Computed values

Q: What does GGA-PBEsol give for Ti₃Nb₂Au in P4/mmm, tetragonal?
A: The crystallographic density D_x is 8.753 g/cm3, the average nearest-neighbor distance ⟨d_NN⟩ is 2.771 angstrom, the lattice parameter a is 3.242 angstrom, the cell length c is 9.501 angstrom and the mean bond length between the Au site and its 8 nearest neighbours is 2.807 angstrom.

Task: estimate the BEEF-vdW result for ordered Ba₀.₂₅Ca₀.₇₅PAs in Cm, monoclinic.
Answer: heat of formation -0.70 eV/atom

Task: estimate the LDA result for MgGa₂PbN₄ in I4̄2m, tetragonal.
Answer: mean atomic volume 12.7 Å³/atom

Task: estimate the r²SCAN result for BeZn3Te4 in P-43m.
Answer: lattice parameter a 6.001 angstrom, crystallographic density D_x 5.499 g/cm3, average nearest-neighbor distance ⟨d_NN⟩ 2.543 angstrom and average distance from Zn to its 4 nearest neighbors 2.638 angstrom

Task: estimate the r²SCAN result for Li₂AgAsS₄ in I4̄2m, tetragonal.
Answer: low-frequency dielectric constant 7.7

Q: What does MACE-MPA-0 (machine-learned potential) give for Ti3Cu4Ge2 in P-62m?
A: The mean atomic volume is 14.3 Å³/atom.

Q: What does r²SCAN+rVV10 give for Na2PdS2 in Cmc21?
A: The heat of formation is -1.03 eV/atom.

Q: What does GGA-PBEsol give for MgZnSe2 in R-3m?
A: The heat of formation is -0.81 eV/atom.

Q: What does r²SCAN give for TaW₄ in R3̄m, rhombohedral (+1% biaxial strain in the (11-20) plane)?
A: The lowest optical phonon frequency at Γ (imaginary shown as negative) is 161.8 cm-1.

Task: estimate the GGA-PBEsol result for ordered GaP₀.₂₅Sb₀.₇₅ in Amm2, orthorhombic.
Answer: heat of formation -0.14 eV/atom

Q: What does r²SCAN give for NaO₃ in P2₁, monoclinic (-0.5% uniaxial strain along [001])?
A: The D(E) averaged from about 0.2 eV below to about 0.2 eV above E_F is 1.145 states/eV per atom, the elastic strain energy is 0.027 meV per atom and the stress along the uniaxial loading direction (positive for tension) is -0.048 GPa.

Task: estimate the r²SCAN result for In₄Ga₂NPSb₄ in Pmm2, orthorhombic.
Answer: mean atomic volume 27.4 Å³/atom